SrCaNI [R3m], neutral Sr vacancy, 28-atom cell, from the pure elements | r2SCAN | E_f: 4.5 eV
Ti₅P₃ [P6₃/mcm, hexagonal], Ti_{P}× center, 32-atom supercell, P-rich conditions | PBEsol | E_f: 5.9 eV
CaCdPH [P6₃mc, hexagonal], V_{H}× center, vs. pure elements, 32 atoms/cell | PBEsol | E_f: 0.8 eV
ordered MgSn₀.₅Si₀.₅N₂ [P2₁, monoclinic], V_{N}× center (site 1 of 4), vs. pure elements, 32 atoms/cell | MACE-MPA-0 (machine-learned potential) | E_f: 1.5 eV
Sc₆In₂N [Fm-3m, cubic], V_{In}× center, vs. pure elements, 36 atoms/cell | PET-OMAD-S (machine-learned potential) | E_f: 3.7 eV
Zr₃IrN [Cmcm, orthorhombic], V_{Zr}× center (15-fold site), vs. pure elements, 30 atoms/cell | HSE06 (remark: doubtful: it includes the strain energy of another functional's geometry) | E_f: 4.4 eV
BaAuZn₂Ge [I4mm, tetragonal], V_{Zn}× center, vs. pure elements, 25 atoms/cell | PBEsol | E_f: 0.9 eV
Al₃PSb₂ [Pm, monoclinic], Oᵢ× center, vs. pure elements, 48 atoms/cell | PBEsol | E_f: -2.6 eV